DFT results

r2SCAN+rVV10 shifted to the HSE06 gap predicts that C18H15BrO3 (P21) has a refractive index n for 589 nm light polarised at 43° to the c axis of 1.76, a n (E ∥ b, λ = 589 nm) of 1.83 and an index of refraction at 589 nm along a principal axis tilted 32° from a of 1.89.

r2SCAN+U shifted to the HSE06 gap gives Tl4WF7 (C2/m, #12) a refractive index n for 589 nm light polarised at 5° to the c axis of 2.00, a n (E ∥ b, λ = 589 nm) of 2.05 and a refractive index at 589 nm for light polarized almost perpendicular to the bc plane of 2.13.

r2SCAN shifted to the HSE06 gap gives K2TcF6 (P42/mnm, #136) a no(589 nm) of 1.45 and a refractive index nc at 589 nm of 1.46.

r2SCAN shifted to the HSE06 gap predicts that Ca3MoO6 (C2/m) has a n (E ∥ b, λ = 589 nm) of 2.19, a refractive index n for 589 nm light polarised at 17° to the c axis of 2.19 and an index of refraction at 589 nm along a principal axis tilted 50° from a of 2.25.

r2SCAN+rVV10 shifted to the HSE06 gap predicts that ReO3Cl (P21/c, #14) has an index of refraction at 589 nm along a principal axis tilted 19° from a of 2.03, a n (E ∥ b, λ = 589 nm) of 2.05 and a refractive index n for 589 nm light polarised at 52° to the c axis of 2.06.

r2SCAN+rVV10 shifted to the HSE06 gap gives Sr(SeH)Br (C2/m) a n (E ∥ b, λ = 589 nm) of 1.85, an index of refraction at 589 nm along a principal axis tilted 34° from a of 1.86 and a refractive index n for 589 nm light polarised at 21° to the c axis of 1.88.

r2SCAN+U+rVV10 shifted to the HSE06 gap gives C12H24Cl2N4NiO18Sr2 (P-1, #2) a refractive index at 589 nm in a direction 31° from the b axis of 1.55, an index of refraction at 589 nm along a principal axis tilted 43° from a of 1.71 and a refractive index n for 589 nm light polarised at 18° to the c axis of 1.77.

r2SCAN shifted to the HSE06 gap gives CeB12H12 (P31c) a no(589 nm) of 1.46 and a refractive index nc at 589 nm of 1.55.

r2SCAN+rVV10 shifted to the HSE06 gap predicts that SrLaAuTeSe2 (Cmcm) has a refractive index at 589 nm for light polarized along a of 3.22, a n (E ∥ b, λ = 589 nm) of 3.06 and a refractive index nc at 589 nm of 3.11.

r2SCAN shifted to the HSE06 gap gives K4RuO5 (C2, #5) a n (E ∥ b, λ = 589 nm) of 1.85, an index of refraction at 589 nm along a principal axis tilted 62° from a of 1.93 and a refractive index n for 589 nm light polarised at 21° to the c axis of 2.14.

r2SCAN+U shifted to the HSE06 gap predicts that Fe2TiO4 (C2/c) has an index of refraction at 589 nm along a principal axis tilted 19° from a of 2.52, a n (E ∥ b, λ = 589 nm) of 2.57 and a refractive index n for 589 nm light polarised at 36° to the c axis of 2.62.

r2SCAN+rVV10 shifted to the HSE06 gap predicts that CsRuH2Cl8 (C2/m) has an index of refraction at 589 nm along a principal axis tilted 28° from a of 1.73, a refractive index n for 589 nm light polarised at 25° to the c axis of 2.56 and a refractive index at 589 nm in a direction 30° from the b axis of 2.81.

r2SCAN shifted to the HSE06 gap gives SrInAsO (P63mc, #186) a no(589 nm) of 3.19 and a refractive index nc at 589 nm of 2.50.

r2SCAN+rVV10 shifted to the HSE06 gap gives K2AuInCl6 (P1, #1) a refractive index n for 589 nm light polarised at 63° to the c axis of 1.77, a refractive index n for 589 nm light polarised at 31° to the c axis of 1.79 and an index of refraction at 589 nm along a principal axis tilted 21° from a of 1.88.

r2SCAN+rVV10 shifted to the HSE06 gap predicts that Rb2YNpTe4 (P2/m) has an index of refraction at 589 nm for light polarized perpendicular to the ab-plane of 2.54, a refractive index at 589 nm for light polarized along a of 2.92 and a n (E ∥ b, λ = 589 nm) of 3.05.

r2SCAN shifted to the HSE06 gap predicts that RbCuTiSeS2 (P21/m) has a n (E ∥ b, λ = 589 nm) of 2.86, an index of refraction at 589 nm along a principal axis tilted 30° from a of 2.76 and a refractive index n for 589 nm light polarised at 54° to the c axis of 4.68.